Simulation summary

CoTeBr (P3m1), on the lattice of RhTeBr / DFT-HSE06 / computed E_gap 1.4 eV
Cs2F5KOZr (I4mm) / DFT-r2SCAN (remark: doubtful) / directional harmonic mean hole mass ⟨1/mh*⟩⁻¹ 5.006 m0
TiSSe, sheet, +4% uniaxial strain in its plane, at right angles to a shortest lattice vector / GFN1-xTB (tight binding) (remark: without LO-TO splitting) / highest phonon wavenumber at q = 0 (without LO–TO splitting) 297 1/cm
FK3O4Se (P-43m) / DFT-HSE06 (remark: doubtful: two programs disagree under PBEsol) / mean Se-site bond distance (CN = 4) 1.644 Å